Simulation summary

We ran HSE06 on a (010)-oriented InZr5 surface (#65) (20.4 Å film) and found that its computed band-gap energy is 0.00 eV.
We ran DD-PBE0 on As2At3PSr6 (#12) and found that its computed band-gap energy is 2.30 eV.
When a (001)-oriented pyrite-type GeN2 surface (#205) (7.0 Å film) is calculated with HISS, the computed band-gap energy is 2.72 eV.
We ran sX-LDA on a (001)-oriented Al2GeO5 surface (#63) (14.2 Å film) and found that its computed band-gap energy is 5.22 eV.
We ran HSE06 on a (010)-oriented CaLa2O6Zr surface (#14) (9.0 Å film) and found that its computed band-gap energy is 4.46 eV.
When GaSi3Y3 (#44) is calculated with HSE06, the computed band-gap energy is 0.00 eV.
We ran SCAN+rVV10 on ordered Sr0.5Ca0.5Co2GaB (#5) and found that its computed band-gap energy is 0.00 eV.
When a (001)-cut slab of BCsH4 (about 14 Å thick (on the ordered crystal's own axes), with Cl for the outermost H) is calculated with HSE06, the computed band-gap energy is 2.56 eV.
We ran HSE06 on the (11-20) surface of BaMgAsH (P3m1) (4.5 Å film) and found that its computed band-gap energy is 1.98 eV.
We ran optB88-vdW on a (11-20)-oriented RhRu5 surface (#187) (8.1 Å film) and found that its computed band-gap energy is 0.00 eV.
We ran HSE06 on a (10-10)-oriented CdCo2F6 surface (#162) (4.5 Å film) and found that its computed band-gap energy is 4.12 eV.
When a (100)-oriented GaPtZr4 surface (#97) (13.3 Å film) is calculated with HSE06, the computed band-gap energy is 0.00 eV.